DFT results

rev-vdW-DF2 gives the band of the scissor of OH2 bonded to La (one mode per cell) at the reacting site after the step La-O-H* + Hf(NMe2)4 → La-O-Hf(NMe2)3* + HNMe2 (earlier: LaCp3 binds at O-H and loses Cp as CpH, then H2O replaces the grafted group's Cp with OH, releasing CpH (twice)) on Q³ α-cristobalite SiO$_2$(101) surface (4.9 SiOH nm⁻²) (lateral cell size 1.6 nm²) (remark: not checked against measurements; other bonds also changed, which the equation doesn't show; the product may have lower forms) an infrared intensity I$_⊥$ (per cell, field perpendicular to the surface plane) of 8.0 km/mol.